crystal, symmetry, case, functional, result
ZrB2, P6/mmm, "added Cr atom, having taken the site of one B, which it pushed off", DFT-r2SCAN, magnetic moment on the Cr atom 2.23 μB; defect relaxation volume 25.4 Å^3; minimum Cr-B distance 1.99 Å
Si₃Ti₅, P6₃/mcm, Cr incorporated on the Si sublattice, DFT-r2SCAN, magnetic moment on the Cr atom 2.39 μB; defect relaxation volume 2.8 Å^3; minimum Cr-Ti distance 2.60 Å; minimum Cr-Si distance 2.84 Å
B₂Hf, P6/mmm, "vacancy-mediated migration of Cr, substituting for Hf, as a complex with a vacant Hf site", optB86b-vdW on r²SCAN geometries, transition-state chromium magnetic moment 0.75 μB